{"compound": "Pd–GaP(110) junction with 2 ML of AlP inserted at the interface", "method": "PBEsol", "log10 of the density of states at midgap [per eV and cm²]": 13.67, "work per unit area to separate the interface into two free surfaces [J/m2]": 2.13}
{"compound": "Ir–GaP(110) junction with 3 ML of AlP inserted at the interface", "method": "PBEsol", "log10 of the density of states at midgap [per eV and cm²]": 12.90, "work per unit area to separate the interface into two free surfaces [J/m2]": 2.25}
{"compound": "Ca–GaP(110) junction with 2 ML of ZnS inserted at the interface", "method": "PBEsol", "log10 of the density of states at midgap [per eV and cm²]": 13.20, "work per unit area to separate the interface into two free surfaces [J/m2]": 1.16}